CaNiPt3B [No. 65] | r²SCAN | formation energy: -0.64 eV per atom
Sr6RhGa2 [P-62m] | r²SCAN | formation energy: -0.26 eV per atom
La4RhGe [No. 15] | r²SCAN | formation energy: -0.63 eV per atom
Li2CeNpS4 [No. 10] | r²SCAN | formation energy: -1.97 eV per atom
Yb2AmNbO6 [No. 7] | r²SCAN | formation energy: -3.28 eV per atom
AcNiSi3 [I4mm] | r²SCAN | formation energy: -0.58 eV per atom
MgCdMnTe3 [No. 156] | r2SCAN+rVV10 | formation energy: -0.69 eV per atom
AcHS [No. 194] | r²SCAN | formation energy: -1.84 eV per atom